DFT results

| formula | symmetry | system | method | remark | result |
|---|---|---|---|---|---|
| amorphous Ga-Zn mixed oxide with a molar Ga-to-Zn ratio of 1:2 | - | O atom (neighbours Ga at 1.83 Å (which has 4 O), Ga at 1.83 Å (4 O), Zn at 2.00 Å (5 O)), quenched sample no. 4, free of defects | LAK ΔSCF on r2SCAN geometries | not checked against measurements; a learned potential made the glass | core-level O 1s binding-energy shift (relative to its element's mean in the defect-free film) 0.14 eV |
| the reaction CHCHCCHCHCHCCO* → CHCHCCHCHCHC* + CO* on Rh(100) | - | - | harmonic transition-state theory on optB88-vdW//rev-vdW-DF2 | the same calculation in rev-vdW-DF2 missed its lab check on barriers | log10 of the forward rate constant in s⁻¹ (200 °C) 6.2; log10 of the forward rate constant in s⁻¹ (300 °C) 7.5; log10 of the forward rate constant in s⁻¹ (400 °C) 8.4; log10 of the backward rate constant in s⁻¹ (300 °C, per site at unit coverages) 0.9 |
| bare cubic TaN(100) | - | recoil ejection of N from the surface, N recoil at polar 50° from the outward normal, random open azimuth, N outermost with 5 bonds to surface Ta atoms, 0.77 nm² slab cell, 0 K | r2SCAN+rVV10 on r2SCAN geometries | not checked against measurements; r2SCAN probably overstates the slab's magnetism | frozen-atom removal energy (to take neutral N far away with every atom frozen) 7.56 eV |
| amorphous In-Ga-Zn oxide (In:Ga:Zn = 3:1:2) | - | O atom (bonded to 3 In and 1 Zn; 2.97 Å from the defect) at an O vacancy (charge 0; the missing O was bonded to 3 In; nearest metals In at 1.9 Å, In at 1.9 Å, In at 2.3 Å, Zn at 3.5 Å and Zn at 3.5 Å) | r2SCAN | such values missed their lab check; a learned potential made the glass | quadrupole coupling C_Q of ¹⁷O -2.72 MHz; field-gradient asymmetry η 0.56 |
| initially bare monoclinic HfO2(-111), then modified (O replaced by 2 Br: 3.1 per nm²) | - | recoil ejection of Hf from the surface, kick along the outward normal to the Hf atom, which has 5 Hf-O and 2 Hf-Br bonds to the surface and lies 2.43 Å below the highest atom, 1.31 nm² cell at 0 K, one trajectory after a recoil of 18.24 eV, the departing fragment being the kicked atoms with any ligands that hung on them, less any that have broken away | r2SCAN molecular dynamics | may be off, as the trajectory didn't conserve energy well | greatest force pulling the departing fragment back 8.99 eV/Å; rise of the departing fragment at the greatest force 1.02 Å |
| HCO adsorbed on the (0001) surface of Ru precovered with 1.9 chd per nm² | - | 1.59 nm² cell, chd: 1,3-cyclohexadiene | optB88-vdW//rev-vdW-DF2 | the same calculation in rev-vdW-DF2 missed its lab check on clean surfaces; an adsorbed state may be short-lived; the clean surface's cell may differ in width | change in adsorption energy from the clean surface (positive if weaker) -0.05 eV |
| monoclinic ZrO2 | P21/c | Ti on Zr's site next to interstitial O, charge -1, spin 1/2, about C1 symmetry, nucleus: Zr with 7 O at 2.06 to 2.28 Å, 3.2 Å from the atom with the most spin | PBEsol on HSE06 geometries | this charge is never the stable one; the isotropic part is numerically unsure by about 3 MHz; the isotropic part lacks core polarization | isotropic ⁹¹Zr hyperfine coupling a 6.06 MHz |
| bare AlN(10-10) | - | ordered monolayer of the phosphonic acid C6H2F5O3P (R-PO(OH)2 → RPO3H* + H*, R = pentafluorophenyl, H* on a surface anion) | BEEF-vdW on rev-vdW-DF2 geometries | not checked against measurements; a small difference, which magnifies errors; at one density or more, protons moved, so the layer isn't quite the equation's product | reaction energy per added molecule (on going from 2.59 to 3.24 per nm², negative if favourable) -7.5 eV |